Computed values

PtCu2 (P-3m1), (11-20) surface, 8.0 Å film; HSE12s; N(E) within ~0.2 eV of EF: 0.384 states/eV per atom